Computed values

At the DFT (r2SCAN) level, a S-on-Te substitution (S_Te) in AgAl3As2Te2 in P-4m2, no. 115 (1 in 8) shows a calculated widest gap near the Fermi level of 1.105 eV and a calculated gap between filled and empty levels of 1.105 eV.
According to DFT (r2SCAN), W substituting for Nb in Zr4NbC5 in I4/mmm (1 in 5) has a density of states within about 0.4 eV of the Fermi level of 0.223 states/eV per atom.
At the HSEsol level, the (101) surface of Au8Al in I4/mmm (10.8 Å film) shows a density of states within about 0.2 eV of the Fermi level of 0.286 states/eV per atom.
According to HSE06+D3, a freestanding sheet of O4PtSn in C2/m, no. 12 (1 layer) has an electron affinity of 4.82 eV.
According to DFT (r2SCAN), S2Sc2Te in Immm, no. 71 has a formation energy of -1.96 eV/atom.
At the DFT (r2SCAN) level, the (001) surface of CrCo in Pmma (4.3 Å film) shows a density of states within about 0.2 eV of the Fermi level of 1.410 states/eV per atom.
At the rVV10 level, a neutral Se vacancy (site 3 of 4) in TiMo3Se8 in Pmm2 (48-atom cell) shows a density of states within about 0.4 eV of the Fermi level of 0.432 states/eV per atom.
According to mTASK, a W-on-Ti substitution (W_Ti) in tetragonal BaO3Ti in P4mm, no. 99 (1 in 8) has a largest spin moment on one atom of 0.534 μB.
At the DFT (LDA) level, Al3Ir2La2 in C2/m, no. 12 shows a calculated band gap of 0.00 eV.
At the DFT (r2SCAN) level, the (110) AlCoCuIr surface in F-43m, no. 216 (6.2 Å film) shows a density of states within about 0.2 eV of the Fermi level of 0.551 states/eV per atom, a spin polarisation near the Fermi level of -36.21 % and a largest spin moment on one atom of 1.828 μB.
According to optB88-vdW, a neutral Pd vacancy (site 2 of 3) in La2Pd4As3P in P-4m2 (40-atom cell, from the pure elements) (remark: doubtful: it includes the strain energy of another functional's geometry) has a formation energy of 0.87 eV.
According to DSH, an Y-on-Nb substitution (Y_Nb) in B-Nb2O5 (8.33% Y) (remark: doubtful) has a calculated widest gap near the Fermi level of 3.319 eV. In experiments on undoped Nb2O5 (amorphous), the band gap is 3.4 eV.
According to DFT (r2SCAN), Bi2Cs2HgRb2 in R-3m, no. 166 has a calculated widest gap near the Fermi level of 0.686 eV and a calculated gap between filled and empty levels of 0.686 eV.
At the HSEsol level, a (100)-cut slab of FNbO3Rb2 (about 10 Å thick, with Na for the outermost Rb) shows an electron affinity of 3.42 eV.
According to DFT (r2SCAN), a F-on-O substitution (F_O) in ClCuO2Sr2 in R-3m, no. 166 (1 in 8) has a net spin moment of the cell of 1 μB and a largest spin moment on one atom of 0.202 μB.
According to hybrid DFT (HSE06), the (110) AsRhTi surface in F-43m, no. 216 (10.3 Å film) has a calculated band gap of 0.55 eV.
According to DFT (PBEsol), a neutral N vacancy (site 6 of 8) in Sc2In3Ga3N8 in Cm (32-atom cell) (remark: doubtful) has a net spin moment of the cell of 0.086 μB and a largest spin moment on one atom of 0.006 μB.
At the DFT (r2SCAN) level, HfTiIrAl8 in I4/mmm shows a density of states within about 0.4 eV of the Fermi level of 0.389 states/eV per atom and an energy of mixing from Hf2IrAl8 and Ti2IrAl8 in the P4/mmm structure of 4.529 meV/atom.
At the hybrid DFT (HSE06) level, a Mo-on-Nb substitution (Mo_Nb) in Co9Nb2W in P4/mmm, no. 123 (1 in 8) shows a substitution energy of 1.31 eV.
According to DFT (PBEsol), a neutral Al vacancy defect (Vac_Al) (next to 6 Al, 4 Ti and 2 Zr) in Al5Ti2Zr in C2/m, no. 12 (32-atom cell, from the pure elements) (remark: doubtful: it relaxed to a cell whose proportions differ from the given one's by over 8%) has a formation energy of 2.63 eV.
At the DFT (PBEsol) level, a Lu-on-vanadium substitution (Lu_V) in CsCl-type RuV (25% Lu) shows a density of states within about 0.4 eV of the Fermi level of 1.279 states/eV per atom.
At the SevenNet-l3i5 (machine-learned potential) level, a neutral O vacancy defect (Vac_O) (site 1 of 3) in Mg3O4Zn in Imm2, no. 44 (32-atom cell, from the pure elements) shows a formation energy of 5.06 eV.
According to DFT (r2SCAN), a (110)-cut slab of AlFeHfRh (about 9 Å thick) has a density of states within about 0.2 eV of the Fermi level of 0.450 states/eV per atom, a spin polarisation near the Fermi level of -15.32 % and a largest spin moment on one atom of 2.270 μB.
According to DFT (PBEsol), the (100) CaGa2In2 surface in I4/mmm, no. 139 (6.8 Å film) has a work function of 4.17 eV.